DFT results

Hf3FeAl12 [P4/mmm] / r2SCAN / nearest-neighbour Al–Al distance: 2.65 Å / first-neighbor distance r(Fe–Al): 2.65 Å / first-neighbor distance r(Hf–Al): 2.85 Å
Pd4ScSn2Y [R-3m, #166] / r2SCAN / first-neighbor distance r(Sc–Pd): 2.69 Å / first-neighbor distance r(Pd–Sn): 2.79 Å / first-neighbor distance r(Y–Pd): 2.96 Å
Ir4MgZr3 [R-3m, #166] / r2SCAN / first-neighbor distance r(Zr–Ir): 2.73 Å / first-neighbor distance r(Mg–Ir): 2.86 Å
Cs5F12Np2 [P-1, #2] / r²SCAN+U / first-neighbor distance r(Np–F): 2.28 Å / first-neighbor distance r(Cs–F): 2.75 Å
FeH2Li2O10P2V [P-1, #2] / r²SCAN+U / first-neighbor distance r(H–O): 0.98 Å / first-neighbor distance r(P–O): 1.53 Å / first-neighbor distance r(Li–O): 1.98 Å / first-neighbor distance r(V–O): 1.98 Å / first-neighbor distance r(Fe–O): 2.01 Å
Ba2Ir3PdSn4 [P-4m2, #115] / r2SCAN / first-neighbor distance r(Ir–Sn): 2.68 Å / first-neighbor distance r(Pd–Sn): 2.69 Å / first-neighbor distance r(Ba–Ir): 3.51 Å
CrRh5Ti6 [Cmmm, #65] / r2SCAN / first-neighbor distance r(Ti–Cr): 2.61 Å / first-neighbor distance r(Ti–Rh): 2.64 Å
GeScV [I4/mmm, #139] / r2SCAN / first-neighbor distance r(V–Ge): 2.68 Å / first-neighbor distance r(Sc–Ge): 2.78 Å